crystal  space group  case  method  remark  electron affinity [eV]  measured
H4NBr  P-43m  (110) surface, 11.2 Å film  r²SCAN  -  1.46  -
HgMg3S2Se2  P3m1  (11-20) surface, 4.1 Å film  PBEsol  -  3.51  -
(0001)-oriented ilmenite-type lithium niobate surface  R-3, No. 148  thickness t = 14.2 Å  PBE  -  2.93  LiNbO3 (R3c): electron affinity 1.5 eV
BiSbSeTe2  R3m, No. 160  2D slab, thickness 1 layer  HSE06@PBE  doubtful  4.13  -
ZrTiHf4S12  -  2D slab  PBEsol  -  5.48  -
WSeTe  -  neutral Se vacancy in a sheet, 36-atom cell  PBE  doubtful  4.12  -
tin dioxide (SnO2)  P3221, No. 154  (0001)-oriented surface, thickness t = 8.4 Å  PBE  -  5.37  SnO2 (P42/mnm): electron affinity 4.8 eV
(100)-oriented Li2PbGeS4 surface  I-42m, No. 121  thickness t = 9.7 Å  HSE06@PBE  -  4.04  -
(11-20)-oriented delafossite YCuO2 surface  R-3m, No. 166  thickness t = 5.3 Å  revPBE  -  1.64  -
GeSSe  P3m1, No. 156  2D slab, 2-layer  TPSS  doubtful  6.01  -
(11-20)-oriented InAlO3 surface  R3m, No. 160  thickness t = 6.5 Å  PBEsol  -  4.87  -
GaAl4As5  Imm2  (100) surface, 4.0 Å film  PBEsol  -  3.75  -